Calculated properties

According to PBEsol, ordered SrHf0.5Ti0.5O3 [P4/mmm, tetragonal] (-1% [100] uniaxial strain) has an effective mass of electrons of 0.64 mₑ.
At the MACE-MPA-0 (machine-learned potential) level, ordered Si0.125Ge0.875 [P-43m, cubic] shows a mean atomic volume of 22.9 Å3/atom.
According to SevenNet-0 (machine-learned potential), Ru5Ni [P-6m2, hexagonal] has a mean atomic volume of 13.3 Å3/atom.
At the r2SCAN level, Cs [Im-3m] (-1.6% uniaxial strain along [001]) shows a DOS within ~0.2 eV of E_F of 1.180 states/eV per atom and an average v_F of 6.154 10⁵ m/s.
According to PBEsol, HfSi5Ge6 [C2] has a formation energy per atom of 0.18 eV per atom.
At the LDA level, Pt3Cd3Pb2 [Pmm2, orthorhombic] shows a computed energy gap of 0.00 eV.
At the PBEsol level, Hf2V2CN3 [C2/m] (+2% biaxial strain in the (100) plane) shows a DOS within ~0.2 eV of E_F of 0.539 states/eV per atom, an elastic strain energy of 13.24 meV per atom and an average in-plane stress (tensile positive) of 10.07 GPa.
At the r2SCAN level, ordered Sn0.25Ge0.75S0.5Se0.5 [Pm, monoclinic] (remark: doubtful: it includes the strain energy of another functional's geometry) shows a formation energy per atom of -0.28 eV per atom.